DFT results

ZnCd3S2Te2 (space group P3m1, No. 156), 1.5 GPa; HSE; volume: 27.9 Å³ per atom